With PBE+D3(BJ), we obtain for a bismuth substitutional on vanadium (Bi_V) in WVS3Se (space group #156) (substituted fraction x = 1/4) a lattice constant a of 3.231 Å, a lattice constant c of 12.31 Å, a mean distance from the doped site to its 6 nearest neighbours of 2.726 Å and a change in volume per atom of 5.214 %.
Calculations on hexagonal close-packed aluminum with GGA-PBEsol yield a lattice constant a of 2.840 Å and a lattice constant c of 4.671 Å.